amorphous InGaZnO4 (cooled at 3 K/ps), In atom (bonded to 4 O at 2.04 to 2.19 Å), defect-free, quenched sample 7
functional: r2SCAN with semicore states
remark: such values missed their lab check, which had only other elements; a learned potential made the glass
¹¹⁵In NQCC (C_Q): -334 MHz